Simulation summary

CaMgIn6 (P4/mmm) / DFT-r2SCAN / incompressibility: 43 GPa
NdMgNi4H4 (Pmn2_1) / DFT-r2SCAN / DOS at the Fermi level: 0.20 per eV per atom
KScSnBr6 (P-31c) / r2SCAN+rVV10 shifted to the HSE06 gap / photon energy hν at the 1 per micron onset of direct absorption: 3.68 eV / computed E_onset − Eg: 0.00 eV / photon energy hν at the 10 per micron onset of direct absorption: 3.68 eV / direct optical absorption coefficient α at λ = 589 nm: 0.00 per μm / maximum theoretical PV efficiency for a 0.5-micrometer-thick absorber (direct absorption only): 0.6 %
C17H14ClNO5 (P-1) / r2SCAN+rVV10 / electron DOS effective mass: 13 m_0 / effective density of states in the conduction band at 300 K: 1.2e+21 cm^-3 / energy separation to the next conduction band: 0.22 eV / effective mass of holes: 28 m_0 / valence band DOS mass: 12 m_0 / VB effective density of states at 300 K: 9.8e+20 cm^-3
double perovskite Ba2YIrO6 / DFT-r2SCAN / elastic shear modulus: 77.4 GPa / E: 199 GPa / transverse contraction ratio: 0.28 / density: 7.42 g/cc / bulk modulus (K): 153 GPa / A^U: 0.41
K2VBr4 (Cmmm) / r2SCAN+U+rVV10 / Vzz(K): -2.03 ×10²¹ V/m² / η of the EFG at K: 0.03 / magnitude of e²qQ/h at the K site: 2.96 MHz / highest NQR transition frequency for K: 1.48 MHz / Vzz(V): -1.15 ×10²¹ V/m² / η of the EFG at V: 0.56
PbNiPdO4 (Imma) / r2SCAN+U / Pd–O nearest-neighbor distance: 2.03 Å / Ni–O nearest-neighbor distance: 2.10 Å / Pb–O nearest-neighbor distance: 2.22 Å
Ra2LaMoO6 (C2/m) / r2SCAN+U / Mo–O nearest-neighbor distance: 1.91 Å / La–O nearest-neighbor distance: 2.37 Å / Ra–O nearest-neighbor distance: 2.92 Å
C36H30Br2MnO2P2 (P1) / r2SCAN+rVV10 / conduction-band effective mass: 14.00 m_0
YSc2Mg (I4/mmm) / DFT-r2SCAN / ΔHf: 0.0 eV/atom
Ba5SrPt4 (C2/m) / DFT-r2SCAN / DOS at the Fermi level: 0.42 per eV per atom
Sc8RhGa2 (C2/m) / DFT-r2SCAN / elastic constant C11: 109 GPa / elastic constant C12: 54.7 GPa / elastic constant C13: 51.1 GPa / elastic constant C22: 112 GPa / elastic constant C23: 70.7 GPa / elastic constant C33: 97.4 GPa